Calculated properties

HSE06+D3 run on GeBr4 (space group I-42m), at 6 GPa finished: cell parameter a = 5.069 Å, lattice parameter c = 10.14 Å, ρ_calc = 5.002 g/cm³, mean nearest-neighbor separation = 2.254 Å, minimum first-shell distance around Br = 2.254 Å, longest Br–X distance (X = first-shell neighbor) = 2.254 Å
r2SCAN run on HfTi2GeO8 (space group Cmmm) finished: θD from elastic constants = 671.0 K